| Crystal | Symmetry | Case | Theory | Remark | Result |
|---|---|---|---|---|---|
| monoclinic Li2AlGaI8 | C2 | - | r2SCAN | - | heat of formation -1.1 eV/atom |
| LuNbGe4 | Amm2 | - | r2SCAN | without LO-TO splitting | top zone-centre optical mode 241 cm⁻¹ |
| cubic MnFe2In | Fm-3m | - | PBEsol | not the ground state | total magnetic moment per atom 1.6 μB/atom |
| trigonal Y2ErAuZn2 | P-3m1 | - | HSE12 | - | density of states within about 0.2 eV of the Fermi energy 0.533 states/eV per atom; spin polarization ratio near the Fermi energy 0.26 %; largest local spin magnetic moment μ_spin 3.065 μB |
| LaAu2Zn2 | I4/mmm | +1% uniaxial strain along [001] | r²SCAN+SOC | - | volume 21 Å³ per atom |
| Ba2SrCaS4 | Cmmm | - | r²SCAN+rVV10 | doubtful: it includes the strain energy of another functional's geometry | heat of formation -2.4 eV/atom |
| orthorhombic Rb2InGaH4 | Amm2 | - | r²SCAN+D4 | - | effective mass of electrons 0.13 mₑ |
| rhombohedral K4HgSb2 | R-3m | - | PET-OMAD-S+D3(BJ) (machine-learned potential) | - | volume 40 Å³ per atom |
| trigonal GeS2 | P3121 | +1.5% biaxial strain in the (0001) plane, other dimensions held | HSE06 | without LO-TO splitting | top zone-centre optical mode 416 cm⁻¹ |
| monoclinic K4Pd2Te3Se | Cm | - | r2SCAN | - | frequency of the highest optical mode at Γ in the computed cell 202.6 cm⁻¹; formation energy referenced to the Immm phases of K2PdSe2 and K2PdTe2 9.726 meV per atom |
| trigonal Mg2Zn2SSe3 | P3m1 | +2% uniaxial strain along [11-20] | PBEsol | - | volume 23 Å³ per atom |
| monoclinic Ge4SnSi2C | Pm | - | HSE12s | - | calculated electronic band gap 0.0 eV |
| tetragonal Na2TlPSe4 | I-42m | - | LDA | - | heat of formation -0.6 eV/atom |
| trigonal Si5Sn | P3m1 | - | LDA | without LO-TO splitting | top zone-centre optical mode 494 cm⁻¹ |
| orthorhombic CsH2SI | Pmma | - | PBEsol | - | polycrystalline shear modulus in the Voigt-Reuss-Hill approximation 3.09 GPa; Hill-averaged Young's modulus 7.96 GPa; Poisson's ratio (Hill) 0.287; polycrystalline longitudinal elastic wave velocity v_l 1.863 km/s; polycrystalline shear wave velocity 1.019 km/s |
| rhombohedral AlSiP | R3m | +2.25% biaxial strain in the (11-20) plane | r2SCAN | - | lattice strain perpendicular to the (11-20) planes -1.119 % |
| orthorhombic TiMoGe | Pmmn | - | optB88-vdW | - | density of states within about 0.2 eV of the Fermi energy 0.630 states/eV per atom |
| tetragonal Be2ZnCdSe4 | I-4 | - | PBEsol | - | bulk modulus B_0 68 GPa |
| trigonal LiTlGeF6 | P312 | - | r²SCAN+SOC | - | reciprocal of the direction-averaged inverse hole effective mass 1.282 mₑ |
| trigonal In2HfN3 | P-3m1 | - | HSE06 | - | calculated electronic band gap 0.0 eV |
| tetragonal Sc2ZrTiAg8 | I4/mmm | - | PET-OMat-S (machine-learned potential) | - | polycrystalline shear wave velocity 2.033 km/s; Debye temperature (elastic) 256.5 K |
| trigonal Sc2InN3 | P-3m1 | at 8 GPa | GLLB-SC | - | calculated electronic band gap 2.6 eV |
| rock-salt CsF | - | +0.8% uniaxial strain along [001] | LDA | - | effective mass of electrons 0.40 mₑ |
| monoclinic Sr2Sn4Sb3As | Cm | - | r2SCAN | - | frequency of the highest optical mode at Γ in the computed cell 165.4 cm⁻¹; formation energy referenced to the R-3m phases of SrSn2Sb2 and SrSn2As2 8.539 meV per atom |